Crystal, Symmetry, Functional, Result, measured
ordered Sc0.8Ga0.2N, I-4m2, HSE12, calculated bandgap energy 3.75 eV, -
intermetallic Mn2Pt5Co, P3m1, SevenNet-l3i5 (machine-learned potential), K0 113 GPa, -
intermetallic TiNbRh6Ga4, Cmmm, PET-MAD-S 1.6 (machine-learned potential), formation energy -0.72 eV atom⁻¹, -
PbS, R3m, rVV10, hole effective mass (harmonic mean over directions) 0.593 mₑ, PbS (Fm-3m): hole mass = 0.1 m_e (approximate)